Calculated properties

PBE gives Cu2BeZn (space group P4/mmm) (wavelength: 800, thickness: 10) a lowest principal plasma energy of 7.71 eV, a reflectivity at 800 nm of 92 %, a plasmonic quality factor −ε1/ε2 at 800 nm of 3.51, a CIELAB lightness of 89, an a* value of 8 and a CIELAB b* of 35.